## Zn4Hg2Se2TeS3 in C2, no. 5
DFT (PBEsol) results
shear modulus (Hill average): 23.30 GPa
Young's modulus (Hill average): 62.14 GPa
Poisson's ratio (Hill average): 0.334
longitudinal speed of sound in a polycrystal: 3.899 km/s
transverse speed of sound in a polycrystal: 1.948 km/s

## CaYPS in R3m, no. 160
DFT (PBEsol) results
hole mass (harmonic mean over directions): 0.398 m_e

## LaYV2O8 in I-4m2, no. 119
DFT (r2SCAN) results
calculated smallest direct gap: 3.396 eV

## MgYRh4 in F-43m, no. 216
HSE12+SOC results
calculated band gap: 0.00 eV

## In6PAs5 in P3m1, no. 156
PET-MAD-S 1.6+D3(BJ) (machine-learned potential) results
bulk modulus: 60 GPa

## TiCoAl in I4mm, -1% uniaxial strain along [001]
EAM (force field) results
remark: doubtful: it relaxed to a cell whose proportions differ from the given one's by over 8%
volume: 15.0 Å³ per atom

## GaBi3SeTe5 in Pm, no. 6
rVV10 results
remark: without LO-TO splitting
highest zone-center phonon frequency: 167 cm⁻¹

## Ga2Al2As3Sb in Cmm2
vdW-DF3-opt2 results
volume: 24.5 Å³ per atom